Simulation summary

Pd3S8 (R-3), (10-11) surface by RPBE => E_ads(H) from RPBE -0.23 eV, E_ads(O) from RPBE 1.38 eV, RPBE adsorption energy of H relative to that of O -1.61 eV
BaZnOSe (Cmcm), (010) surface by RPBE => E_ads(H) from RPBE 1.94 eV
FeB-type HfSi (Pnma), (210) surface by RPBE => E_ads(H) from RPBE -0.05 eV, E_ads(Cl) from RPBE -1.49 eV, RPBE adsorption energy of H relative to that of Cl 1.44 eV
Bi2Sb2S3 (R-3m), (10-110) surface by RPBE => E_ads(H) from RPBE 0.13 eV